r2SCAN meta-GGA run on Ba2TeSe (P4/mmm) finished: energy of mixing from BaTe and BaSe in the Pm-3m structure = 35.41 meV/atom